We ran r²SCAN+rVV10 on VTeS (C2/m) (no spin) and found that its density is 5.70 g/cm³, its cohesive energy is 4.28 eV/atom and its states at Fermi level is 0.646 per eV per atom. When Ba2AgAu2 (C2/m) is calculated with r²SCAN, the density is 8.30 g/cm³, the energy above competing phases is 15 meV/atom, the cohesive energy is 3.40 eV/atom and the states at Fermi level is 0.51 per eV per atom. When Ti3MoAl2 (P-3m1) is calculated with r²SCAN, the density is 5.10 g/cm³, the energy above competing phases is -30 meV/atom, the cohesive energy is 4.90 eV/atom and the states at Fermi level is 0.34 per eV per atom. When Gd2AgTl (Fm-3m) is calculated with r²SCAN, the density is 9.92 g/cm³, the energy above competing phases is -4 meV/atom, the cohesive energy is 3.62 eV/atom and the states at Fermi level is 0.36 per eV per atom. When Hf2Ga (I4/mcm) is calculated with r²SCAN, the density is 12.06 g/cm³, the energy above competing phases is -10 meV/atom, the cohesive energy is 5.65 eV/atom and the states at Fermi level is 0.83 per eV per atom. We ran r²SCAN on Co2Sc2O3Se2 (Immm) and found that its density is 4.90 g/cm³, its energy above competing phases is 277 meV/atom and its cohesive energy is 5.45 eV/atom. When Ti4Ta2C5 (C2) (no spin) is calculated with r²SCAN, the density is 8.11 g/cm³, the cohesive energy is 7.56 eV/atom and the states at Fermi level is 0.349 per eV per atom. We ran r²SCAN+rVV10 on wurtz-stannite Ag2CdSiS4 and found that its density is 4.60 g/cm³, its energy above competing phases is -7 meV/atom and its cohesive energy is 3.65 eV/atom. Experimentally, ScO(OH) (orthorhombic, Cmcm) has a density of 3020 kg/m³. When diaspore-type ScO(OH) is calculated with r²SCAN+rVV10, the density is 3.31 g/cm³, the energy above competing phases is -8 meV/atom and the cohesive energy is 5.93 eV/atom. We ran r²SCAN on ordered AgTe0.5S1.5 (Cc) and found that its density is 5.14 g/cm³, its energy above competing phases is -15 meV/atom and its cohesive energy is 2.90 eV/atom. When Cs2CrSe3 (Cmcm) is calculated with r²SCAN, the density is 4.49 g/cm³, the energy above competing phases is 39 meV/atom, the cohesive energy is 3.15 eV/atom and the states at Fermi level is 0.42 per eV per atom. Measurements on K2TeCl6 (phase not stated) find a density of 2.645 g/cm³. When cubic K2TeCl6 is calculated with r²SCAN+rVV10, the density is 2.75 g/cm³, the energy above competing phases is 15 meV/atom and the cohesive energy is 2.87 eV/atom. When low-temperature Mn4Al11 is calculated with PBEsol, the density is 4.18 g/cm³, the energy above competing phases is -31 meV/atom and the states at Fermi level is 0.18 per eV per atom. We ran r²SCAN+U on Li5Fe7O12 (P2/m) and found that its density is 4.58 g/cm³ and its energy above competing phases is 24 meV/atom. In experiments on FeSb2 (Pnnm), the density is 8.27 g/cm³ (marcasite, from X-ray cell). We ran r²SCAN on FeSb2 (Pnnm) and found that its density is 7.84 g/cm³, its energy above competing phases is 74 meV/atom, its cohesive energy is 3.18 eV/atom and its states at Fermi level is 0.29 per eV per atom. When Ta2Mn3Si (P6_3/mmc) is calculated with r²SCAN, the density is 11.39 g/cm³, the energy above competing phases is -14 meV/atom, the cohesive energy is 5.37 eV/atom and the states at Fermi level is 0.74 per eV per atom. We ran r²SCAN on Sr5Si2Bi (I4/mcm) and found that its density is 4.29 g/cm³, its energy above competing phases is -31 meV/atom, its cohesive energy is 3.29 eV/atom and its states at Fermi level is 0.05 per eV per atom. We ran r²SCAN on K2SiN2 (Ibam) and found that its density is 2.71 g/cm³, its energy above competing phases is 6 meV/atom and its cohesive energy is 3.90 eV/atom. When Mg2Al2Se3S2 (P-3m1) is calculated with r²SCAN, the density is 3.31 g/cm³, the energy above competing phases is 2 meV/atom and the cohesive energy is 4.00 eV/atom. Measurements on Ba2SiO4 (Pnma) find a density of 5.4 g/cm³. We ran r²SCAN on orthorhombic Ba2SiO4 (Pnma) and found that its density is 5.44 g/cm³, its energy above competing phases is -76 meV/atom and its cohesive energy is 6.14 eV/atom. When MnCo5Ga2 (P4/mmm) is calculated with r²SCAN, the density is 8.79 g/cm³, the energy above competing phases is -24 meV/atom, the cohesive energy is 4.26 eV/atom and the states at Fermi level is 0.39 per eV per atom. Experimentally, Ca5Ge3 (I4/mcm) has a density of 3.16 g/cm³ (Cr5B3 type, single crystal, X-ray density). When Ca5Ge3 (I4/mcm) is calculated with r²SCAN, the density is 3.18 g/cm³, the energy above competing phases is 2 meV/atom, the cohesive energy is 3.49 eV/atom and the states at Fermi level is 0.21 per eV per atom. We ran r²SCAN on half-Heusler YPdSb and found that its density is 7.41 g/cm³, its energy above competing phases is -141 meV/atom and its cohesive energy is 4.83 eV/atom. When Bi3InSe6 (R3m) is calculated with r²SCAN+rVV10, the density is 7.18 g/cm³, the energy above competing phases is 4 meV/atom and the cohesive energy is 3.14 eV/atom. We ran r²SCAN+rVV10 on L10 TiGa and found that its density is 6.38 g/cm³, its energy above competing phases is -21 meV/atom, its cohesive energy is 4.51 eV/atom and its states at Fermi level is 0.60 per eV per atom. When ScGaO3 (C2/m) is calculated with r²SCAN, the density is 4.59 g/cm³, the energy above competing phases is 0 meV/atom and the cohesive energy is 6.05 eV/atom. We ran r²SCAN on MnPd3Zn12 (P4/mmm) and found that its density is 8.67 g/cm³, its energy above competing phases is 20 meV/atom, its cohesive energy is 2.36 eV/atom and its states at Fermi level is 0.31 per eV per atom. We ran r²SCAN on cubic Ca3AsN and found that its density is 3.26 g/cm³, its energy above competing phases is 6 meV/atom and its cohesive energy is 4.07 eV/atom. We ran PBEsol on SmNiGa4 (Cmcm) and found that its density is 8.00 g/cm³, its energy above competing phases is -16 meV/atom and its states at Fermi level is 0.34 per eV per atom. When CaCoIn5 (P4/mmm) is calculated with r²SCAN, the density is 7.08 g/cm³, the energy above competing phases is 31 meV/atom, the cohesive energy is 2.92 eV/atom and the states at Fermi level is 0.35 per eV per atom. When KC3O5N4H (P21/c) is calculated with r²SCAN, the density is 2.07 g/cm³, the energy above competing phases is 649 meV/atom and the cohesive energy is 4.59 eV/atom. When HfSi2O6 (C2/c) is calculated with r²SCAN, the density is 4.82 g/cm³, the energy above competing phases is 50 meV/atom and the cohesive energy is 6.90 eV/atom.